Simulation summary

interstitial H in amorphous In-W oxide (In:W = 14:1), 156-atom sample no. 3, Fermi level at the conduction band minimum, against ½H2 by r2SCAN (remark: a learned potential made the glass; not checked against measurements) -> formation energy of the most favorable site in the +1 charge state -1.64 eV, formation energy E_f at the most favorable site for charge -1, with the -1 state restricted to the hydride 1.13 eV